Calculated properties

According to PET-OMAD-S (machine-learned potential), Al2CuAuO4 (P-6m2, no. 187) (P = 4 GPa) has a frequency of the lowest Γ-point optical mode (negative values denote imaginary frequencies) of 70.55 1/cm.
According to r2SCAN meta-GGA, In2AsSb (R3m, no. 160) has a frequency of the lowest Γ-point optical mode (negative values denote imaginary frequencies) of 30.10 1/cm.
At the r2SCAN meta-GGA level, AlAg2 (Cm, no. 8) shows a frequency of the lowest Γ-point optical mode (negative values denote imaginary frequencies) of 66.97 1/cm.
As measured, HfO2 (monoclinic, P21/c) has a thermal conductivity of 1.14 W/(m K). As measured, HfO2 (phase not stated) has a thermal conductivity of 1.14 W/(m K) (298 to 698 K). According to DFT (PBEsol), tetragonal HfO2 has a frequency of the lowest Γ-point optical mode (negative values denote imaginary frequencies) of 101.7 1/cm, a κl,avg (300 K) of 5.017 W/(m K), a κph(300 K) perpendicular to the c axis of 5.424 W/(m K), a c-axis κ_lat at 300 K of 4.203 W/(m K) and a directionally averaged lattice thermal conductivity at 300 K without isotope scattering of 5.022 W/(m K).
At the rVV10 level, YLiCl4 (C2/m, no. 12) (+2% strain along [010], no Poisson relaxation) shows a frequency of the lowest Γ-point optical mode (negative values denote imaginary frequencies) of 66.26 1/cm.
According to PET-OMAD-S (machine-learned potential), Sc2YLi3S3Te3 (P31m, no. 157) has a frequency of the lowest Γ-point optical mode (negative values denote imaginary frequencies) of 63.31 1/cm.
At the r2SCAN meta-GGA level, GaZn2W (P4/mmm, no. 123) shows a frequency of the lowest Γ-point optical mode (negative values denote imaginary frequencies) of 129.8 1/cm.
According to WC, β-AgMgSb has a frequency of the lowest Γ-point optical mode (negative values denote imaginary frequencies) of 49.46 1/cm.